Simulation summary

With DD-r2SCAN, we obtain for interstitial Au in alpha-Al2O3 [R-3c] (net spin 0 μB at charge +3 and 1 μB at charge +2, in a metastable form at charge +2) (remark: the same atoms are lower as another defect) a triple donor level (+3/+2) above E_v of 3.01 eV and a triple donor level (+3/+2) below E_c of 7.14 eV.
Calculations on Pt incorporated on the Ga sublattice in beta-gallium sesquioxide (in its lowest form at each charge) with HSE06 hybrid DFT (remark: not checked against measurements) yield an acceptor level (0/-1) above E_v of 4.08 eV, a linear pressure coefficient of ε(0/-1) − E_VBM of 20 meV/GPa and a pressure coefficient of the (0/-1) transition level relative to the conduction band, as depth below the CBM of 26 meV/GPa.
Calculations on Sn on Ga's site next to a vacancy of O in InGaZnO4 [P2/m] (with its cations ordered, in its lowest form at each charge) with DD-r2SCAN (remark: the pair may not be bound; its two charges lie on unlike sites or axes; not checked against measurements) yield a transition level (+3/+1) above E_v of 1.55 eV, a linear pressure coefficient of ε(+3/+1) − E_VBM of -49 meV/GPa and a pressure coefficient of the (+3/+1) transition level relative to the conduction band, as depth below the CBM of 72 meV/GPa.
With HSE06 hybrid DFT, we obtain for interstitial Pt in h-BN [P63/mmc] (remark: a lower state may be missing; spin-orbit coupling matters here, and is left out; less sure for a partly filled d or f shell; the host's gap may be too narrow; this method missed its lab check) a donor level (+1/0) above E_v of 1.31 eV, a donor level (+1/0) below E_c of 4.21 eV, a transition level (0/-2) above E_v of 4.47 eV and a transition level (0/-2) below E_c of 1.05 eV.